DFT results

## Li2SiO3 (lithium metasilicate) (Cmc21)
r2SCAN results
computed Eg^dir: 6.36 eV

## NaAlO2 (P41212)
HSE06 results
computed Eg^dir: 5.53 eV

## hexagonal antiperovskite Ba3SbN
HSE06 results
computed Eg^dir: 1.48 eV

## Y2NiSnSe6 (P21/m)
r2SCAN+rVV10 results
computed Eg^dir: 0.63 eV

## Be2AlF7 (R-3)
HSE06 results
computed Eg^dir: 10.61 eV

## Fe2Nb4O13 (C2/m)
HSE06 results
computed Eg^dir: 3.87 eV

## Cd2BeO3 (Cmc21)
HSE06 results
computed Eg^dir: 2.41 eV
crystallographic density Dx: 6.47 g/cc
energy relative to competing phases: 60 meV per atom

## SrCoN (Cmcm)
HSE06 results
computed Eg^dir: 0.65 eV

## KMgIrH6 (P3m1)
HSE06 results
computed Eg^dir: 5.02 eV
bandgap calculated with spin–orbit coupling (SOC): 4.70 eV

## HfSbPS6 (P-1)
r2SCAN+rVV10 results
computed Eg^dir: 2.24 eV

## LiZn2GaSe4 (I-42m)
HSE06 results
computed Eg^dir: 2.81 eV

## BaZnSnSe4 (P4/nbm)
r2SCAN results
computed Eg^dir: 1.54 eV